Computed values

Rb₂Sb₃ [Fmmm, no. 69] was studied in r2SCAN+rVV10, where its volume equals 41.5 Å³ per atom.